Computed values

Within GGA-PBEsol, LaEuO2I2 in P4mm is found to have a calculated band gap excluding the 4f states in the Hubbard-I limit of 3.3 eV.